amorphous InGaZnO4, In atom (bonded to 6 O; 3.32 Å from the defect) at an O vacancy (charge 0; the missing O was bonded to 1 In, 1 Ga and 2 Zn; nearest metals In at 1.7 Å, Zn at 1.9 Å, Zn at 2.1 Å, Ga at 2.6 Å and In at 3.3 Å)
functional: HSE06 on r²SCAN geometries
remark: such values missed their lab check, which had only other elements; a learned potential made the glass
nuclear quadrupole interaction constant C_Q(¹¹⁵In): 132 MHz

a-InGaZnO (In:Ga:Zn = 4:2:3), In atom (bonded to 5 O at 2.10 to 2.16 Å), pristine structure from quench run 6
functional: r²SCAN with semicore states
remark: such values missed their lab check, which had only other elements; a learned potential made the glass; the sign means little, as η is near 1
nuclear quadrupole interaction constant C_Q(¹¹⁵In): 129 MHz

a-InGaZnO (In:Ga:Zn = 10:1:1), In atom (bonded to 6 O; 2.51 Å from the defect) at interstitial H (charge +1; as a hydroxyl; nearest metals Zn at 2.2 Å, In at 2.5 Å, In at 2.6 Å, In at 2.7 Å and In at 2.9 Å)
functional: HSE06 on r²SCAN geometries
remark: such values missed their lab check, which had only other elements; a learned potential made the glass
nuclear quadrupole interaction constant C_Q(¹¹⁵In): 73 MHz

amorphous In2O3, In atom (bonded to 6 O at 2.10 to 2.28 Å), pristine structure from quench run 3
functional: HSE06 on r²SCAN geometries
remark: such values missed their lab check, which had only other elements; a learned potential made the glass
nuclear quadrupole interaction constant C_Q(¹¹⁵In): -149 MHz

a-InGaZnO (In:Ga:Zn = 2:3:1), In atom (bonded to 6 O; 2.95 Å from the defect) at interstitial H (charge -1; as a hydroxyl; nearest metals Ga at 2.5 Å, Ga at 2.7 Å, In at 2.8 Å, In at 3.0 Å and Ga at 3.2 Å)
functional: LAK on r²SCAN geometries
remark: such values missed their lab check, which had only other elements; a learned potential made the glass; it may ionize in a larger cell; metals trap two of the electrons, and in HSE06 such forms are almost never as stable as charge +1; the sign means little, as η is near 1
nuclear quadrupole interaction constant C_Q(¹¹⁵In): -214 MHz

a-InGaZnO (In:Ga:Zn = 2:1:1), In atom (bonded to 5 O; 3.42 Å from the defect) at an O vacancy (charge +2; the missing O was bonded to 2 In and 1 Ga; nearest metals In at 2.2 Å, Ga at 2.9 Å, Zn at 3.2 Å, In at 3.4 Å and Ga at 3.8 Å)
functional: LAK on r²SCAN geometries
remark: such values missed their lab check, which had only other elements; a learned potential made the glass
nuclear quadrupole interaction constant C_Q(¹¹⁵In): -383 MHz

a-InGaZnO (In:Ga:Zn = 2:2:1), In atom (bonded to 6 O at 2.10 to 2.27 Å), pristine structure from quench run 7
functional: r²SCAN with semicore states
remark: such values missed their lab check, which had only other elements; a learned potential made the glass
nuclear quadrupole interaction constant C_Q(¹¹⁵In): -213 MHz

amorphous indium gallium oxide with an atomic In:Ga ratio of 1:1, In atom (with a share of the trapped electrons; neighbours O at 2.11, 2.20, 2.27 and 2.41 Å; nearest metal In at 2.93 Å; 3.32 Å from the defect) at interstitial H (charge -1; as a hydroxyl; nearest metals Ga at 2.5 Å, In at 2.6 Å, Ga at 2.8 Å, In at 3.2 Å and In at 3.3 Å)
functional: LAK on r²SCAN geometries
remark: such values missed their lab check, which had only other elements; a learned potential made the glass; metals trap two of the electrons, and in HSE06 such forms are almost never as stable as charge +1
nuclear quadrupole interaction constant C_Q(¹¹⁵In): 307 MHz
electric field gradient asymmetry parameter: 0.04